Computed values

RPBE run on Cu self-diffusion along the Σ13 (510)[001] symmetric tilt grain boundary in fcc Cu (remark: the same calculation in r2SCAN missed its lab check) finished: copper vacancy migration barrier in the [001] direction = 0.27 eV, copper vacancy migration barrier in the [1-50] direction = 1.03 eV, Em of the Cu self-interstitial along [001] = 0.17 eV